Ni2Cr2Ti2O9 (P-3c1) | r2SCAN+U | formation energy -2.41 eV per atom
ZrTiNb3In (#99) | linear response in r2SCAN | electron-phonon coupling λ 1.09
lithium diselenide (#194) | r2SCAN+D4 | bulk modulus 34 GPa
BiScTe3 (#62) | r2SCAN+rVV10 | shear modulus 15 GPa | Young's modulus 39 GPa
Ti3BeB5 (#63) | DFT (r2SCAN) | density 4.17 g/cm³ | energy above competing phases 100 meV/atom | cohesive energy 6.29 eV/atom | states at Fermi level 0.29 per eV per atom
BeS (Imm2) | DFT (r2SCAN) | shear modulus 51 GPa | Young's modulus 125 GPa
Sr4CdSi7 (#5) | r2SCAN with the coupling to phonons | Sommerfeld coefficient γ in r2SCAN, with any correction for spin-orbit coupling 11.93 mJ/(mol K²)
Nb2Se (#129) | DFT (r2SCAN) | ratio of the second-greatest to the greatest of the three principal plasma energies 1 | share of sunlight that a flat surface absorbs 45 % | transmittance of daylight through a film 10 nm thick 28 % | plasmonic quality −ε1/ε2 at 633 nm 0.00 | reflectance at 633 nm 53 % | contrast of the reflectance between polarisations at 633 nm 6 points
actinium phosphide (#225), temperature: 300 | DFT (r2SCAN) | lattice thermal conductivity in its best direction at 300 K by the Boltzmann equation in r2SCAN 11.31 W/(m K) | mean lattice thermal conductivity with one isotope of each element at 300 K by the Boltzmann equation in r2SCAN 11.31 W/(m K) | share of the heat-carrying phonons' scattering that is by four-phonon collisions at 300 K by the Boltzmann equation in r2SCAN 11.0 % | free path beyond which half of the heat is carried at 300 K by the Boltzmann equation in r2SCAN 135.6 nm | lattice thermal conductivity along a at 300 K by the Boltzmann equation in r2SCAN 11.31 W/(m K) | lattice thermal conductivity along b at 300 K by the Boltzmann equation in r2SCAN 11.31 W/(m K)
BiTe4I (#156), (10-14) face | DFT (r2SCAN) (remark: may be polar) | surface energy 0.25 J/m²
Al3B8 (#65) | DFT (r2SCAN) | density 2.85 g/cm³ | cohesive energy 5.49 eV/atom | states at Fermi level 0.173 per eV per atom
ordered Hf0.25Zr0.75N (#156) | DFT (r2SCAN) | formation energy -1.81 eV per atom
Na5Ca3SbN (#99) | DFT (r2SCAN) | formation energy -0.61 eV per atom
ReOs3Si4 (#146) | DFT (r2SCAN) | magnetic moment 0.00 μB per atom
ordered ZnTe0.25S0.75 (#121) | hybrid DFT (HSE06) | computed least direct gap 2.74 eV
CuCdSi3Sb5 (#1), temperature: 300, mass of: Sb, mass: 75.0 | Boltzmann equation in PET-MAD, on a structure that the potential relaxed and DFT didn't, with Sb's mass set to 75 | share of the lattice thermal conductivity that is tunnelling between modes at 300 K by the Boltzmann equation in a learned potential, with one element's mass changed 0.81 % | share of the heat-carrying phonons' scattering that is by four-phonon collisions at 300 K by the Boltzmann equation in a learned potential, with one element's mass changed 9.4 % | free path beyond which half of the heat is carried at 300 K by the Boltzmann equation in a learned potential, with one element's mass changed 249.5 nm | lattice thermal conductivity along a at 300 K by the Boltzmann equation in a learned potential, with one element's mass changed 8.06 W/(m K) | lattice thermal conductivity along b at 300 K by the Boltzmann equation in a learned potential, with one element's mass changed 7.91 W/(m K) | lattice thermal conductivity along c at 300 K by the Boltzmann equation in a learned potential, with one element's mass changed 7.53 W/(m K)